Simulation summary

At the r2SCAN level, silver at the Σ5 (310)[001] symmetric tilt grain boundary in fcc copper (0.81 nm² per solute atom) (remark: not checked against measurements) shows a free-surface segregation energy from a substitutional site in bulk Cu (negative if bound) (solute left where the cleavage finds it) of -0.70 eV.